Relaxed structures from a DFT study of interstitial B in Mg3CdTe4 (P-43m)

They can include metastable forms and reference structures, such as a clean host or a free molecule. Learned potentials proposed many of the starting structures, and made any amorphous part.

A periodic cell (BCd6Mg18Te24, charge +3), relaxed in r2SCAN+rVV10 with forces of up to 0.11 eV/Å left:
49
Lattice="6.4584 -6.4584 6.4584 6.4584 -6.4584 -6.4584 6.4584 12.9167 0" pbc="T T T"
Te 11.225 4.836 -4.757
Te 8.288 -4.614 -4.598
Te 10.968 -1.88 -4.591
Mg 9.654 -6.677 -3.224
Mg 6.183 -3.286 -3.241
B 9.628 -3.243 -3.24
Mg 9.589 0.183 -3.222
Mg 12.85 3.223 -3.209
Mg 9.566 6.45 -3.233
Te 11.024 -4.597 -1.892
Te 8.255 -1.915 -1.894
Te 4.754 1.611 -1.721
Te 11.24 -11.221 -1.612
Te 14.549 -1.572 -1.598
Te 11.222 1.662 -1.624
Te 8.019 4.773 -1.62
Te 14.474 4.784 -1.615
Te 11.166 8.021 -1.611
Te 8.069 11.222 -1.618
Cd 6.688 6.764 -0.282
Mg 3.136 3.247 -0.204
Mg 16.095 -3.171 0.037
Cd 12.853 0.024 -0.027
Mg 16.009 3.173 0.013
Mg 9.707 3.296 0.002
Cd 12.855 6.432 -0.023
Mg 9.622 9.622 0.02
Cd 13.047 -6.683 0.247
Mg 9.636 -3.249 0.174
Cd 6.125 0.317 0.28
Te 11.126 -8.098 1.606
Te 8.011 -4.877 1.636
Te 14.436 -4.741 1.61
Te 4.818 -1.715 1.585
Te 11.235 -1.589 1.629
Te 8.129 1.646 1.596
Te 14.451 1.61 1.652
Te 11.252 4.853 1.66
Te 8.039 8.09 1.705
Mg 9.563 -6.487 3.227
Mg 6.433 -3.275 3.211
Mg 12.813 -3.17 3.219
Mg 9.673 0.015 3.221
Mg 12.845 3.222 3.209
Mg 6.621 3.272 3.232
Mg 9.684 6.469 3.243
Te 7.983 -1.569 4.74
Te 11.172 1.674 4.848
Cd 12.587 6.168 6.182

A periodic cell (BCd6Mg18Te24, charge +1), relaxed in r2SCAN+rVV10 with forces of up to 0.10 eV/Å left:
49
Lattice="6.4584 -6.4584 6.4584 6.4584 -6.4584 -6.4584 6.4584 12.9167 0" pbc="T T T"
Te 8.452 -5.045 -5.057
Te 11.284 -1.612 -4.767
Te 8.016 1.506 -4.816
Te 10.774 4.67 -4.615
Mg 6.578 -3.434 -3.418
Mg 6.564 3.287 -3.27
Mg 12.814 3.304 -3.279
Mg 9.899 -6.626 -3.178
Mg 9.676 -0.003 -3.18
Mg 9.462 6.553 -3.083
Te 17.368 1.817 -1.799
Te 4.862 -4.82 -1.712
Te 8.119 -1.802 -1.733
Te 5.029 1.624 -1.672
Te 14.433 4.936 -1.709
Te 11.315 -4.855 -1.618
Te 14.46 -1.573 -1.63
Te 11.264 1.678 -1.62
Te 1.951 -1.406 -1.481
Te 8.015 4.847 -1.488
Cd 6.598 -0.085 -0.062
Mg 3.483 3.287 -0.125
Cd 12.909 -6.565 -0.036
Cd 6.416 -6.406 0.031
Mg 9.709 -3.265 0.018
Mg 15.919 -3.324 -0.044
B 1.044 -0.022 -0.006
Cd 18.256 -0.028 0.043
Mg 15.9 3.325 -0.004
Cd 6.332 6.519 0.009
Mg 3.44 -3.265 0.079
Cd 12.868 0.076 0.054
Mg 9.717 3.263 0.06
Te 7.984 8.242 1.51
Te 11.324 -8.267 1.559
Te 11.29 -1.638 1.64
Te 8.113 1.615 1.624
Te 8.165 -4.905 1.669
Te 5.052 -1.712 1.665
Te 11.258 4.922 1.709
Te 14.416 1.781 1.758
Mg 9.991 -6.408 3.118
Mg 9.449 6.51 3.106
Mg 9.71 0.013 3.217
Mg 6.468 3.203 3.219
Mg 6.559 -3.357 3.327
Mg 12.902 3.459 3.417
Te 8.171 -1.68 4.832
Te 11.234 1.728 4.823

A periodic cell (BCd6Mg18Te24, charge -1), relaxed in r2SCAN+rVV10:
49
Lattice="6.4584 -6.4584 6.4584 6.4584 -6.4584 -6.4584 6.4584 12.9167 0" pbc="T T T"
Cd 12.923 6.32 -6.36
Te 8.117 -4.895 -4.833
Te 11.198 4.745 -4.788
Te 11.07 -1.252 -4.684
Mg 9.697 6.536 -3.271
Mg 6.516 -3.301 -3.228
Mg 12.944 3.328 -3.107
Mg 9.453 0.245 -3.017
Te 8.215 -7.967 -1.719
Te 14.356 -1.673 -1.75
Te 4.894 -4.894 -1.611
Te 11.321 -4.89 -1.642
Te 1.693 -1.692 -1.591
Te 5.072 1.723 -1.569
Te 8.005 5.036 -1.626
Te 8.022 -1.678 -1.531
Te 17.715 1.494 -1.457
Te 11.217 1.794 -1.537
Mg 16.004 -3.157 -0.066
Cd 12.879 0.019 -0.057
Mg 9.635 -9.611 -0.037
Cd 6.608 -6.554 0.018
Cd 12.981 -6.539 -0.028
Mg 9.703 -3.325 -0.011
Mg 9.653 3.489 -0.005
Cd 6.232 6.606 -0.041
Mg 9.618 9.462 -0.002
Cd 6.153 -0.704 0.344
Mg 3.612 3.094 0.335
B 5.614 1.487 0.801
Te 7.948 1.812 1.416
Te 14.429 -4.714 1.635
Te 11.164 -1.551 1.586
Te 14.513 1.672 1.602
Te 11.331 -8.133 1.666
Te 8.219 -4.913 1.748
Te 11.274 4.946 1.699
Te 7.921 8.057 1.67
Te 4.578 -2.288 2.031
Mg 4.127 0.466 2.345
Mg 6.112 3.202 2.919
Mg 9.441 0.032 3.131
Mg 12.888 -3.006 3.193
Mg 12.895 3.267 3.212
Mg 9.583 6.493 3.297
Mg 9.86 -6.495 3.371
Mg 6.601 -3.456 3.489
Te 11.099 1.716 4.685
Te 8.241 -1.731 4.927

A periodic cell (BCd6Mg18Te24, charge -1, atomic moments summing to 1 μB), relaxed in r2SCAN+rVV10 with forces of up to 0.10 eV/Å left:
49
Lattice="6.4584 -6.4584 6.4584 6.4584 -6.4584 -6.4584 6.4584 12.9167 0" pbc="T T T"
Cd 6.516 -6.484 -6.409
Te 8.173 -4.866 -4.8
Te 11.261 4.813 -4.823
Te 11.174 -1.35 -4.707
Mg 10.476 -6.016 -3.678
Mg 9.629 6.453 -3.278
Mg 6.522 -3.28 -3.227
Mg 12.584 -3.209 -3.186
Mg 12.97 3.337 -3.162
Mg 9.547 0.185 -3.112
Te 4.703 1.594 -1.958
Te 8.282 -7.969 -1.794
Te 14.44 -1.628 -1.674
Te 7.957 4.877 -1.651
Te 11.272 8.028 -1.695
Te 8.021 -1.58 -1.577
Te 17.729 1.548 -1.576
Te 11.235 1.781 -1.587
Te 11.265 -4.794 -1.321
Cd 12.965 6.333 -0.154
Cd 6.069 -0.121 -0.111
Mg 16.09 3.25 -0.09
Cd 13.01 -6.593 0.014
Mg 16.077 -3.167 -0.025
Cd 12.855 0.043 -0.043
Mg 9.573 3.336 0.003
Cd 6.366 6.557 0.003
Mg 9.638 9.551 -0.044
Mg 9.551 -3.19 0.124
Mg 3.913 2.817 0.411
B 5.763 1.581 1.513
Te 11.302 -8.212 1.611
Te 7.971 -4.905 1.611
Te 14.49 -4.748 1.616
Te 11.16 -1.496 1.638
Te 14.511 1.657 1.592
Te 11.251 4.856 1.598
Te 4.812 -1.972 1.665
Te 8.027 1.726 1.733
Te 8.031 8.09 1.668
Mg 9.591 -6.593 3.065
Mg 12.816 -3.152 3.127
Mg 12.855 3.228 3.188
Mg 9.649 6.449 3.238
Mg 6.535 -3.312 3.38
Mg 9.516 -0.059 3.368
Te 11.186 1.684 4.786
Te 14.53 4.759 4.814
Te 8.231 -1.834 5.009

A periodic cell (BCd6Mg18Te24, charge -3), relaxed in r2SCAN+rVV10 with forces of up to 0.18 eV/Å left:
49
Lattice="6.4584 -6.4584 6.4584 6.4584 -6.4584 -6.4584 6.4584 12.9167 0" pbc="T T T"
Cd 12.81 6.388 -6.309
Te 8.189 1.461 -4.921
Te 11.17 4.77 -4.651
Te 7.817 -4.852 -4.602
Mg 6.88 3.38 -3.434
Mg 9.74 -0.182 -3.241
Mg 12.971 -3.316 -3.145
Mg 6.336 -3.169 -3.071
Mg 13.004 3.23 -3.128
Mg 9.764 6.636 -3.083
Te 4.828 2.209 -2.155
Te 11.22 -4.959 -1.77
Te 11.236 1.596 -1.657
Te 8.009 -7.953 -1.578
Te 14.588 -1.678 -1.572
Te 8.149 -1.677 -1.531
Te 8.194 4.9 -1.548
Te 4.666 -4.568 -1.376
Te 17.649 1.586 -1.441
Mg 3.912 -1.796 -0.472
B 4.272 0.561 -0.524
Mg 9.579 -9.527 0.029
Cd 12.757 -6.571 -0.023
Mg 9.714 -3.41 0.018
Mg 16.232 -3.301 0.009
Cd 12.923 0.037 -0.035
Mg 3.153 2.703 -0.006
Cd 12.829 6.504 0.032
Cd 6.373 0.001 0.052
Mg 9.679 3.164 0.063
Cd 6.433 6.359 0.228
Te 11.359 -1.672 1.549
Te 4.77 4.537 1.618
Te 8.03 8.099 1.635
Te 8.085 -4.914 1.744
Te 14.539 1.635 1.657
Te 11.178 4.83 1.696
Te 11.141 -8.001 1.826
Te 8.192 1.506 1.755
Mg 3.971 0.546 1.879
Te 4.379 -2.094 2.175
Mg 12.779 3.133 3.207
Mg 6.446 -3.348 3.334
Mg 9.699 -0.251 3.336
Mg 9.591 6.549 3.263
Mg 9.633 -6.387 3.729
Te 11.288 1.461 4.862
Te 14.243 4.716 4.869
Te 8.057 -1.799 4.988

A periodic cell (BCd6Mg18Te24, charge -2, atomic moments summing to 0.4 μB), relaxed in r2SCAN+rVV10:
49
Lattice="6.4584 -6.4584 6.4584 6.4584 -6.4584 -6.4584 6.4584 12.9167 0" pbc="T T T"
Cd 6.574 -6.494 -6.359
Te 8.28 -4.893 -4.796
Te 11.249 4.791 -4.841
Te 11.077 -1.273 -4.709
Mg 6.562 -3.319 -3.269
Mg 12.484 -3.21 -3.275
Mg 9.607 6.423 -3.289
Mg 12.944 3.307 -3.168
Mg 9.464 0.219 -3.079
Te 4.675 1.577 -1.978
Te 8.241 -8.026 -1.774
Te 14.352 -1.588 -1.659
Te 7.918 4.872 -1.657
Te 11.275 8.004 -1.738
Te 7.979 -1.605 -1.575
Te 11.195 1.8 -1.582
Te 8.08 11.209 -1.649
Te 17.746 1.499 -1.528
Te 11.233 -4.821 -1.346
Cd 12.971 6.334 -0.165
Mg 16.027 -3.143 -0.065
Mg 16.093 3.229 -0.087
Mg 9.629 9.504 -0.073
Cd 13.009 -6.584 -0.022
Cd 6.132 -0.156 0.049
Cd 12.829 0.088 -0.016
Mg 9.585 3.387 0.015
Cd 6.325 6.554 0.012
Mg 9.543 -3.206 0.095
Mg 4.118 2.77 0.463
B 5.97 1.584 1.452
Te 11.322 -8.23 1.595
Te 7.97 -4.918 1.597
Te 14.457 -4.719 1.6
Te 11.135 -1.494 1.613
Te 14.497 1.68 1.626
Te 11.258 4.915 1.616
Te 4.712 -2.122 1.736
Te 8.008 8.067 1.657
Te 8.175 1.985 1.921
Mg 4.265 0.458 2.641
Mg 9.606 -6.598 3.05
Mg 12.748 -3.168 3.127
Mg 12.828 3.254 3.198
Mg 9.499 -0.023 3.317
Mg 9.616 6.451 3.275
Mg 6.524 -3.347 3.388
Te 11.178 1.696 4.79
Te 8.214 -1.805 4.957

A periodic cell (BCd6Mg18Te24, atomic moments summing to 0.5 μB), relaxed in r2SCAN+rVV10 with forces of up to 0.13 eV/Å left:
49
Lattice="6.4584 -6.4584 6.4584 6.4584 -6.4584 -6.4584 6.4584 12.9167 0" pbc="T T T"
Cd 12.916 6.311 -6.36
Te 8.125 -4.876 -4.874
Te 11.105 -1.525 -4.717
Te 11.249 4.754 -4.727
Mg 9.718 6.551 -3.253
Mg 6.497 -3.332 -3.238
Mg 12.841 -3.033 -3.12
Mg 9.559 0.151 -3.124
Mg 12.986 3.308 -3.073
Te 8.243 -7.949 -1.724
Te 11.318 -4.85 -1.681
Te 4.9 -4.884 -1.572
Te 1.692 -1.677 -1.574
Te 8.087 -1.718 -1.601
Te 14.529 -1.529 -1.551
Te 11.22 1.732 -1.565
Te 8.021 5.034 -1.645
Te 5.021 1.825 -1.493
Te 17.719 1.52 -1.442
Mg 9.641 3.438 -0.059
Mg 9.632 -9.586 -0.022
Cd 12.89 -6.483 0.006
Mg 9.699 -3.348 0.001
Mg 16.102 -3.196 0.026
Mg 3.184 3.299 0.038
Cd 13.045 6.314 0.016
Cd 6.206 6.494 -0.011
Mg 9.565 9.436 0.002
Cd 12.857 0.094 0.057
Cd 6.204 -0.97 0.269
B 5.721 1.268 0.613
Te 7.806 1.901 1.422
Te 14.457 -4.758 1.644
Te 11.147 -1.564 1.605
Te 11.322 -8.114 1.704
Te 8.193 -4.922 1.746
Te 14.536 1.716 1.651
Te 11.254 4.881 1.685
Te 7.89 8.006 1.673
Te 4.516 -2.229 2.021
Mg 4.183 0.547 2.254
Mg 9.449 0.119 3.067
Mg 12.934 -3.012 3.178
Mg 12.892 3.271 3.256
Mg 9.651 6.532 3.259
Mg 9.83 -6.475 3.391
Mg 6.532 -3.474 3.432
Te 11.111 1.677 4.72
Te 8.068 -1.59 4.778

A periodic cell (BCd6Mg18Te24, charge +3), relaxed in r2SCAN+rVV10:
49
Lattice="6.4584 -6.4584 6.4584 6.4584 -6.4584 -6.4584 6.4584 12.9167 0" pbc="T T T"
Te 11.282 4.962 -4.788
Te 11.288 -1.67 -4.735
Te 8.107 1.69 -4.743
Te 7.831 -4.559 -4.57
Mg 12.918 3.174 -3.253
Mg 9.682 -6.372 -3.179
B 6.503 -3.174 -3.177
Mg 9.635 -0.055 -3.228
Mg 9.506 6.34 -3.059
Te 5.091 -4.569 -1.879
Te 7.833 -1.865 -1.83
Te 8.02 -8.013 -1.7
Te 1.727 -1.679 -1.703
Te 14.582 -1.666 -1.677
Te 11.269 1.607 -1.652
Te 4.76 1.663 -1.555
Te 11.291 -11.244 -1.506
Te 11.316 -4.889 -1.54
Te 7.99 4.767 -1.518
Mg 9.587 -9.491 -0.092
Cd 0.14 -0.133 -0.136
Cd 12.946 -0.043 -0.086
Cd 13.087 -6.45 0.036
Cd 6.499 -6.367 -0.007
Mg 9.646 -3.262 -0.036
Mg 3.306 -3.188 0.001
Mg 16.133 -3.214 -0.004
Cd 6.405 -0.053 -0.046
Mg 9.7 3.189 0.024
Mg 3.193 3.325 0.066
Cd 6.392 6.482 0.081
Te 11.253 -1.604 1.551
Te 8.086 1.544 1.57
Mg 17.753 1.542 1.567
Te 14.682 1.642 1.611
Te 11.302 4.898 1.566
Te 8.156 8.117 1.592
Te 8.116 -4.832 1.68
Te 4.79 -1.597 1.684
Te 11.6 -8.317 1.87
Mg 9.785 -6.446 3.247
Mg 12.811 -3.202 3.224
Mg 9.735 0.036 3.209
Mg 6.492 3.126 3.232
Mg 12.889 3.257 3.179
Mg 9.686 6.454 3.232
Mg 6.487 -3.176 3.261
Te 8.143 -1.611 4.81
Te 11.314 1.679 4.832

A periodic cell (BCd6Mg18Te24, charge +3), relaxed in r2SCAN+rVV10:
49
Lattice="6.4584 -6.4584 6.4584 6.4584 -6.4584 -6.4584 6.4584 12.9167 0" pbc="T T T"
Te 11.26 4.81 -4.869
Te 8.068 -4.869 -4.791
Te 11.223 -1.697 -4.828
Mg 6.433 -3.272 -3.251
Mg 9.61 -0.068 -3.288
Mg 12.883 3.237 -3.293
Mg 9.616 -6.507 -3.218
Mg 12.579 -3.344 -3.158
Mg 6.508 3.188 -3.243
Mg 9.695 6.381 -3.242
Te 14.709 -1.879 -1.882
Te 11.317 1.52 -1.756
Te 4.768 1.7 -1.675
Te 11.183 8.105 -1.652
Te 8.097 -1.693 -1.63
Te 1.654 -1.622 -1.619
Te 14.511 4.724 -1.624
Te 8.095 4.79 -1.649
Te 11.345 -11.228 -1.537
Te 11.162 -4.955 -1.522
Cd 6.738 -6.14 -0.364
Cd 6.059 -0.337 -0.39
Mg 9.717 3.136 -0.244
Mg 9.727 -9.642 0.04
Cd 12.92 -6.522 0.025
Mg 3.143 3.185 0.024
Mg 9.655 9.699 0.042
Cd 6.486 12.885 0.021
Mg 16.278 -3.407 0.057
Mg 9.623 -3.28 0.052
Cd 6.558 6.307 0.141
Cd 12.632 0.279 0.308
Te 14.537 -4.852 1.605
Te 11.284 -1.712 1.629
Te 14.609 1.624 1.638
Te 11.289 -8.09 1.68
Te 8.03 -4.855 1.686
Te 4.802 -1.639 1.675
Te 8.091 8.089 1.655
Te 8.297 1.859 1.897
Te 10.994 4.555 1.908
B 9.247 3.603 2.859
Mg 9.679 -6.473 3.213
Mg 6.439 -3.22 3.241
Mg 9.72 6.709 3.324
Mg 9.83 -0.152 3.394
Mg 13.043 3.075 3.405
Te 8.069 -1.663 4.829
Te 11.42 1.47 4.934

A periodic cell (BCd6Mg18Te24, charge +2, atomic moments summing to 0.4 μB), relaxed in r2SCAN+rVV10:
49
Lattice="6.4584 -6.4584 6.4584 6.4584 -6.4584 -6.4584 6.4584 12.9167 0" pbc="T T T"
Te 8.039 -4.848 -4.849
Te 11.252 -1.636 -4.848
Te 8.106 1.637 -4.81
Te 11.281 4.812 -4.801
Mg 9.645 -6.437 -3.267
Mg 6.422 -3.276 -3.263
Mg 12.839 -3.244 -3.265
Mg 9.72 0.011 -3.259
Mg 6.641 3.236 -3.169
Mg 12.894 3.215 -3.215
Mg 9.74 6.431 -3.179
Te 4.597 1.813 -1.778
Te 11.231 -4.831 -1.664
Te 14.566 -1.744 -1.673
Te 8.035 -1.6 -1.744
Te 8.157 -8.149 -1.645
Te 4.846 -4.806 -1.569
Te 11.247 1.625 -1.582
Te 17.684 1.602 -1.632
Te 8.127 4.864 -1.56
Te 8.042 11.224 -1.596
Cd 13.209 0.188 -0.267
Mg 9.595 -3.243 -0.183
Cd 12.819 6.249 -0.175
Mg 16.181 -3.252 0.029
Cd 6.502 -0.106 0.011
Cd 19.328 -0.021 -0.014
Mg 16.128 3.158 0.048
Cd 6.4 6.473 -0.012
Mg 9.615 9.635 0.039
Cd 12.782 -6.354 0.116
Mg 9.702 3.26 0.06
Mg 3.047 3.354 0.051
Te 11.242 -8.138 1.64
Te 4.753 -1.607 1.576
Te 8.017 1.646 1.571
Te 14.539 1.577 1.714
Te 11.321 4.835 1.683
Te 8.031 8.056 1.66
Te 8.207 -4.647 1.856
Te 11.023 -1.941 1.867
B 10.301 -3.987 2.571
Mg 9.649 -6.636 3.239
Mg 9.651 6.445 3.216
Mg 6.309 -3.106 3.337
Mg 9.498 0.016 3.29
Mg 12.881 3.184 3.269
Te 11.215 1.59 4.792
Te 7.913 -1.53 4.913

A periodic cell (BCd6Mg18Te24, charge +2, atomic moments summing to 0.4 μB), relaxed in r2SCAN+rVV10 with forces of up to 0.10 eV/Å left:
49
Lattice="6.4584 -6.4584 6.4584 6.4584 -6.4584 -6.4584 6.4584 12.9167 0" pbc="T T T"
Te 11.24 4.774 -4.732
Te 8.272 -4.643 -4.627
Mg 9.794 0.08 -3.349
Mg 9.648 -6.65 -3.174
Mg 6.239 -3.272 -3.21
Mg 12.908 3.167 -3.195
Mg 9.634 6.466 -3.223
B 9.012 -3.876 -2.578
Te 11.061 -4.605 -1.865
Te 8.247 -1.818 -1.888
Te 4.874 1.604 -1.651
Te 11.297 -11.262 -1.552
Te 1.672 -1.615 -1.576
Te 14.555 -1.596 -1.605
Te 11.263 1.616 -1.603
Te 8.098 4.813 -1.644
Te 14.487 4.777 -1.584
Te 11.227 8.042 -1.59
Mg 3.348 3.309 -0.053
Cd 6.565 6.55 -0.065
Mg 16.15 -3.211 -0.03
Cd 12.882 -0.019 0.024
Mg 16.054 3.171 0.022
Mg 9.714 3.271 -0.012
Cd 12.872 6.427 0.022
Mg 9.675 9.654 0.029
Mg 9.591 -3.259 0.125
Cd 13.134 -6.728 0.278
Cd 6.272 0.208 0.288
Te 4.913 4.924 1.527
Te 11.161 -8.093 1.634
Te 14.526 -4.766 1.619
Te 11.237 -1.648 1.642
Te 8.035 -4.869 1.67
Te 4.846 -1.71 1.669
Te 14.495 1.62 1.668
Te 8.164 1.656 1.663
Te 11.264 4.834 1.677
Te 8.121 8.105 1.681
Mg 6.531 3.379 3.135
Mg 12.905 -3.179 3.232
Mg 12.93 3.275 3.242
Mg 9.654 -6.426 3.269
Mg 6.478 -3.273 3.291
Mg 9.761 0.037 3.27
Mg 9.705 6.479 3.269
Te 8.109 -1.619 4.802
Te 11.317 1.69 4.836
Cd 12.703 6.223 6.369

A periodic cell (BCd6Mg18Te24, charge +1), relaxed in r2SCAN+rVV10 with forces of up to 0.11 eV/Å left:
49
Lattice="6.4584 -6.4584 6.4584 6.4584 -6.4584 -6.4584 6.4584 12.9167 0" pbc="T T T"
Te 8.111 -4.871 -4.9
Te 11.328 4.804 -4.903
Te 8.152 1.567 -4.84
Mg 9.727 -6.498 -3.327
Mg 6.564 -3.214 -3.304
Mg 12.927 3.179 -3.311
Mg 9.676 6.367 -3.32
Mg 9.712 -0.066 -3.197
Mg 6.596 3.188 -3.204
Te 4.653 -4.652 -1.865
Te 11.319 -4.902 -1.697
Te 14.626 -1.662 -1.73
Te 11.327 1.609 -1.654
Te 14.516 4.845 -1.737
Te 8.174 -1.763 -1.56
Te 4.94 1.667 -1.561
Te 8.226 4.78 -1.565
Te 17.418 1.946 -1.425
Cd 12.74 6.551 -0.489
Cd 12.671 -12.67 -0.075
Cd 13.035 -6.484 -0.114
Mg 3.137 -3.122 -0.129
Cd 12.868 -0.176 -0.106
Mg 9.726 -3.452 0.032
Mg 16.154 -3.254 -0.024
Cd 6.579 -0.028 0.006
Mg 3.245 3.238 -0.007
Cd 6.494 6.405 -0.018
Mg 9.859 3.207 0.059
Mg 15.386 3.954 0.756
Te 4.84 -1.678 1.521
Te 8.139 8.114 1.528
Te 11.413 -8.037 1.613
Te 11.31 -1.806 1.628
Te 14.469 1.458 1.579
Te 8.209 1.623 1.64
Te 4.854 4.804 1.632
Te 7.876 -5.144 1.729
Te 11.539 5.041 1.734
B 14.004 5.36 2.15
Mg 9.958 -6.416 3.25
Mg 9.74 -0.107 3.186
Mg 12.93 3.004 3.209
Mg 6.499 3.195 3.189
Mg 6.264 -3.328 3.312
Mg 9.736 6.652 3.326
Te 7.882 -7.855 4.615
Te 8.104 -1.749 4.714
Te 11.264 1.549 4.83

A periodic cell (BCd6Mg18Te24, atomic moments summing to 0.5 μB), relaxed in r2SCAN+rVV10 with forces of up to 0.13 eV/Å left:
49
Lattice="6.4584 -6.4584 6.4584 6.4584 -6.4584 -6.4584 6.4584 12.9167 0" pbc="T T T"
Te 11.278 4.844 -4.909
Te 8.186 -4.852 -4.843
Te 8.175 1.564 -4.72
Mg 9.712 -6.616 -3.31
Mg 12.936 3.288 -3.318
Mg 9.702 6.435 -3.261
Mg 6.591 -3.316 -3.18
Mg 9.892 -0.084 -2.992
Mg 12.038 -2.605 -2.452
Te 4.869 1.645 -1.759
Te 7.97 4.822 -1.8
Te 11.478 -5.241 -1.701
Te 11.337 8.029 -1.657
Te 14.513 -1.61 -1.586
Te 11.309 1.854 -1.615
Te 14.584 4.772 -1.636
Te 8.092 -1.623 -1.384
B 10.413 -1.647 -1.03
Mg 9.794 -3.768 -0.173
Cd 13.053 0.249 -0.07
Mg 3.287 3.193 -0.081
Cd 6.426 6.461 -0.088
Mg 9.689 9.624 -0.078
Mg 9.777 -9.682 0.007
Mg 16.108 -3.285 -0.003
Mg 9.505 3.253 -0.018
Cd 12.913 6.366 0.003
Cd 13.168 -6.64 0.099
Cd 6.468 0.24 0.14
Te 11.062 -1.439 1.253
Te 4.854 -1.687 1.495
Te 4.755 4.87 1.544
Te 8.109 -4.935 1.645
Te 11.197 4.818 1.599
Te 8.067 8.072 1.573
Te 11.415 -8.175 1.702
Te 14.613 1.737 1.7
Te 7.873 1.95 1.769
Mg 12.81 -3.19 2.964
Mg 9.495 0.163 3.054
Mg 9.738 -6.548 3.23
Mg 6.467 -3.231 3.155
Mg 12.84 3.265 3.216
Mg 9.634 6.449 3.216
Te 8.194 -1.7 4.697
Te 11.212 1.609 4.743
Te 4.836 -4.823 4.771
Te 14.537 4.805 4.809
Cd 6.479 -6.424 6.425

A periodic cell (BCd6Mg18Te24, charge -1), relaxed in r2SCAN+rVV10 with forces of up to 0.10 eV/Å left:
49
Lattice="6.4584 -6.4584 6.4584 6.4584 -6.4584 -6.4584 6.4584 12.9167 0" pbc="T T T"
Te 11.192 4.903 -4.783
Te 8.066 -4.599 -4.737
Te 8.216 1.595 -4.744
Mg 9.412 6.422 -3.257
Mg 9.844 -0.048 -3.228
Mg 12.833 3.317 -3.165
Mg 5.945 -3.426 -3.005
Mg 9.671 -5.988 -2.866
B 8.127 -4.112 -2.381
Te 8.089 -1.75 -1.854
Te 11.185 -11.152 -1.656
Te 8.073 -8.007 -1.684
Te 4.805 1.504 -1.706
Te 14.622 -1.588 -1.642
Te 11.266 1.654 -1.593
Te 7.958 4.701 -1.649
Te 11.829 -4.937 -1.52
Te 10.644 8.07 -1.446
Cd 6.918 -5.507 -0.951
Mg 9.667 -3.61 -0.442
Cd 6.38 -0.201 -0.063
Mg 16.153 -3.236 -0.014
Cd 12.86 -0.061 0.004
Mg 3.382 3.175 -0.011
Mg 16.006 3.3 0.002
Cd 6.472 6.475 -0.026
Cd 12.749 -12.709 0.091
Mg 9.715 3.292 0.062
Cd 13.193 -6.701 0.18
Mg 9.417 9.903 0.198
Te 11.189 -1.813 1.444
Te 8.136 1.474 1.482
Te 11.338 4.983 1.482
Te 8.027 -4.748 1.573
Te 14.398 1.691 1.62
Te 11.214 -8.112 1.665
Te 4.948 4.736 1.666
Te 7.949 8.111 1.738
Te 4.664 -1.453 1.757
Mg 12.822 -3.308 3.131
Mg 9.74 -0.119 3.126
Mg 9.515 -6.459 3.169
Mg 6.386 -3.15 3.158
Mg 6.703 3.157 3.176
Mg 12.735 3.36 3.195
Mg 9.745 6.458 3.15
Te 8.207 -1.772 4.796
Te 11.239 1.59 4.786
Te 14.346 4.974 4.898

A periodic cell (BCd6Mg18Te24, charge -2, atomic moments summing to 0.4 μB), relaxed in r2SCAN+rVV10 with forces of up to 0.12 eV/Å left:
49
Lattice="6.4584 -6.4584 6.4584 6.4584 -6.4584 -6.4584 6.4584 12.9167 0" pbc="T T T"
Te 8.141 -4.823 -4.923
Te 11.172 4.842 -4.921
Te 4.597 -2.608 -3.486
Mg 12.889 3.209 -3.47
Mg 9.751 -6.463 -3.367
Mg 9.7 0.028 -3.382
Mg 6.528 3.193 -3.267
Mg 9.778 6.599 -3.253
Mg 6.896 -3.679 -2.728
Te 14.496 4.801 -1.915
Te 14.533 -1.573 -1.773
Te 4.808 1.597 -1.77
Te 11.313 1.646 -1.759
Te 11.324 -4.848 -1.736
Te 8.154 4.839 -1.716
Te 11.154 -11.136 -1.624
Te 8.308 -1.581 -1.589
Te 11.476 7.615 -1.305
Mg 3.424 -3.122 -0.518
Mg 3.209 3.248 -0.171
Mg 16.058 -3.225 -0.103
Cd 6.459 0.001 -0.118
Cd 12.93 0.033 -0.053
Mg 9.745 3.247 -0.079
Cd 6.531 6.458 -0.051
Mg 9.613 -9.335 0.04
Mg 9.852 -3.256 -0.018
Cd 19.232 0.1 -0.035
Cd 6.81 -6.811 0.264
Cd 12.466 -6.713 0.357
B 10.698 -7.751 1.173
Te 8.203 8.215 1.39
Te 14.498 -4.862 1.505
Te 4.83 -1.665 1.467
Te 8.118 1.639 1.54
Te 4.837 4.811 1.51
Te 8.095 -4.686 1.616
Te 11.35 -1.609 1.643
Te 14.537 1.664 1.569
Te 11.279 4.724 1.724
Mg 9.726 -6.526 2.907
Mg 6.442 3.217 3.138
Mg 9.698 6.589 3.124
Mg 6.41 -3.164 3.233
Mg 9.627 -0.042 3.206
Mg 12.949 3.176 3.296
Te 7.945 -7.908 4.779
Te 11.25 1.584 4.813
Te 7.975 -1.544 4.852
